Computed values

According to DFT-r2SCAN, GaCoMn [P-3m1, trigonal] has a G of 64 GPa and a tensile modulus of 165 GPa.

At the DFT-HSE06 level, ScMnBi2O6 [C2/c, monoclinic] shows a calculated band gap of 3.43 eV.

According to DFT-r2SCAN, ordered ScSe0.2S0.8 [R-3m, rhombohedral] has a compression modulus of 102 GPa.

According to DFT-r2SCAN, SrHfB2O6 [R-3, rhombohedral] has a magnetic moment per atom of 0.00 μ_B/atom.

At the the study of a defect (r²SCAN+rVV10, along one configuration coordinate) level, Sb substituting for Te (SbTe) in ordered Mg0.5Hg0.5Te [R3m, rhombohedral] shows an acceptor-related photoluminescence bandwidth (room temperature) of 0.18 eV.

At the r²SCAN+rVV10 level, a neutral In-site vacancy (VIn) in In2SrP2 [P6_3/mmc, hexagonal] (In-rich) shows a formation energy of 2.95 eV.

According to DFT-HSE06, strontium trisulfide [P-42_1m, tetragonal] has a calculated minimum direct band gap of 2.58 eV and a calculated band gap with SOC of 2.58 eV.

According to DFT-r2SCAN, CoFe3Nb2 [P6_3/mmc, hexagonal] has a theoretical density of 8.41 g/cm^3, an E_compound − E_competing phases of 51 meV atom⁻¹, a cohesive energy of 5.30 eV per atom and a D(EF) of 1.12 per eV per atom.